The (0001) surface of Ag4In [R-3m] (11.7 Å slab) was studied in r2SCAN+SOC, where its work function equals 4.39 eV.